DFT results

1. HfZrN2 (space group Fdd2): PBE+rVV10L calculated band gap 0.00 eV
2. As8Te9 (space group R-3m): PBE+D3(BJ) formation energy 0.00 eV per atom